| crystal | case | theory | remark | result |
|---|---|---|---|---|
| bare tungsten(110) | reaction MoCl5 → MoCl5* (between the inhibitors) at a full inhibitor layer of 1-hexene (bound by BuCHCH2 → C6H11* + ½ H2; 3.4 per nm²), 1.48 nm² surface unit cell | rev-vdW-DF2//r2SCAN+rVV10 | not checked against measurements; the inhibitors move aside, over an unknown barrier | ΔE_rxn (separated reactants → adsorbed products) -3.25 eV |
| the reaction CHNH* → HCN* + H* on Si-terminated TiSi(210) (axes b < c < a) | - | rev-vdW-DF2 | not checked against measurements | ΔE_rxn (species adsorbed separately) 0.05 eV |
| amorphous SiO2 with one OH group to six Si (modelled as Si36O75H6) | reaction Si-OH + HCl → Si-Cl + H2O of one molecule with one Si-OH bond, lowest found in a search over such bonds | rev-vdW-DF2 on r2SCAN+rVV10 geometries | the same calculation in r2SCAN+rVV10 missed its lab check on reaction energies; the glass is a bond-switching model | ΔEr (free gas + empty glass → reacted glass + free gaseous byproduct, < 0 if favorable) 0.11 eV |
| amorphous Si3N4 with 4.3×10¹⁴ cm⁻² NH2 and 4.3×10¹⁴ cm⁻² NH | reaction [C5H7O2]* + Ru(chd)(CO)3 → [C5H7O2]Ru(chd)(CO)2* + CO (Ru(chd)(CO)3 = tricarbonyl(1,3-cyclohexadiene)ruthenium) at a full inhibitor layer of acetylacetone (enol) (bound by Hacac + NH2* → C5H7O2* + NH3; 3.4 per nm²), 1.16 nm² surface unit cell | optB88-vdW//r2SCAN+rVV10 | not checked against measurements; its edge-sharing tetrahedra may be unusually reactive; one patch of a glass that a learned potential made; the slab has a lower form | ΔE_rxn (separated reactants → adsorbed products) 0.39 eV; overall energy change of reaction from isolated reactants to isolated products 0.63 eV |
| bare copper(111) | reaction [C4H9S]* + Hf(MeCp)2Me(OMe) → Me* + [C4H9S]Hf(MeCp)2(OMe)* (Hf(MeCp)2Me(OMe) = methoxo(methyl)bis(methylcyclopentadienyl)hafnium) at a full inhibitor layer of butanethiol (bound by BuSH → C4H9S* + ½ H2; 6.1 per nm²), 1.48 nm² surface unit cell | rev-vdW-DF2//r2SCAN+rVV10 | not checked against measurements; a product has no bond to the surface, and might desorb; a surface atom is drawn up, over an unknown barrier | ΔE_rxn (separated reactants → adsorbed products) 1.00 eV |
| surface reaction SiH2Cl_ads → SiH2_ads + Cl_ads on NiSi(010) terminated by both Ni and Si atoms (axis convention b < a < c) | - | rev-vdW-DF2 | not checked against measurements | ΔE_rxn (species adsorbed separately) -0.69 eV |
| *AlHBr2 → *AlBr2 + *H on Al3Ta(110) (Al-terminated) | - | RPBE//rev-vdW-DF2 | this method puts whole depositions too far uphill | ΔE_rxn (species adsorbed separately) 0.65 eV |
| NH3 + O → NH2 + OH reaction with all species adsorbed on Ru(10-11) | - | r2SCAN+rVV10//rev-vdW-DF2 | not checked against measurements | ΔE_rxn (species adsorbed separately) 0.05 eV |